At the TM level, ordered CdSn$_{0.5}$Ge$_{0.5}$As$_{2}$ [Ama2, No. 40] shows a density of states N(E) averaged over approximately E$_{F}$ ± 0.4 eV of 0.205 states/eV per atom.